Computed values

| compound | system | theory | remark | shortest bond length Al-O [Å] | longest bond length Al-O [Å] | bond length Al-F [Å] | bond length Al-F (to the adsorbate) [Å] |
|---|---|---|---|---|---|---|---|
| amorphous Al$_{2}$O$_{3}$ surface with F at an areal density of 7.2 atoms/nm² | surface Al atom (bonded to 3 O and F, and to F of the adsorbate; 3.0 Å below the adsorbate-free surface's top heavy atom) beside reacted HF (split into F (on Al) and H (on O)), adsorbed at a surface density of 0.90 × 10¹⁴ per cm² | r2SCAN+rVV10 | one small patch, and a learned potential made the glass; the surface is metastable, as it has a lower form; other products may be lower | 1.77 | 1.84 | 1.82 | 1.85 |